Computed values

reaction Ru(dmbd)(CO)3* → Ru(CO)3* + dmbd* on Ru(10-15), dmbd: 2,3-dimethylbutadiene; RPBE//rev-vdW-DF2 (remark: this method puts whole depositions too far uphill); reaction energy relative to isolated adsorbed species, without coadsorbate interactions: -1.39 eV